zinc metasilicate (ZnSiO₃) in Ibam, orthorhombic
functional: mBJ
computed lowest direct band-gap energy E_dir: 6.030 eV

SiC in Imm2
functional: HSE06@PBE
computed lowest direct band-gap energy E_dir: 1.791 eV
experimental value: SiC (3C, F-43m): smallest direct gap = 6.0 eV (298 K)

RbLiTa2O6 in Fm-3m, at 10 GPa
functional: HSE06@PBE
computed lowest direct band-gap energy E_dir: 4.089 eV

Bi2 Mg2 Sr1 in P-3m1, trigonal
functional: HSE06@PBE
computed lowest direct band-gap energy E_dir: 1.034 eV